{"compound": "elementary step cyclo[CCH(O)CH₂CH₂CCHCH₂CH₂]* + O* -> cyclo[CCCH₂CH₂CCH(O)CH₂CH₂]* + OH* on the Ir(100) surface", "method": "rev-vdW-DF2", "remark": "this method missed its lab check", "activation energy relative to the separately adsorbed reactants [eV]": 1.08}
{"compound": "reaction Rh(EtCp)(chd)* + H* → Rh(chd)* + EtCpH* on Rh(211) precovered with 11.2 H per nm²", "system": "1.78 nm² cell, EtCpH: 1-ethylcyclopentadiene, chd: 1,3-cyclohexadiene", "method": "rev-vdW-DF2", "remark": "this method missed its lab check on clean surfaces' barriers; an earlier saddle may be higher", "activation energy relative to the separately adsorbed reactants [eV]": 0.76}